Simulation summary

PrPdIn2 in I4mm
functional: DFT-r2SCAN
volume-normalized absorption cross section of a small nanosphere in water (400–700 nm): 14 μm²/μm³
volume-normalized absorption cross section of a small nanosphere in water (700–1350 nm): 4.6 μm²/μm³

Se$_2$Sr in I4/mcm
functional: r2SCAN+rVV10 shifted to the HSE06 gap
ordinary index n$_o$ at 589 nm (E ⊥ c): 2.85
n$_c$(589 nm): 2.29

Ga$_2$Ni$_2$Si in P$\bar{3}$m1
functional: DFT-r2SCAN
volume per atom: 13.0 Å^3/atom

CrF$_5$Fr$_2$ in P4/mmm
functional: DFT-HSE06
largest absolute integrated magnetization in any Cr atomic sphere: 2.42 μB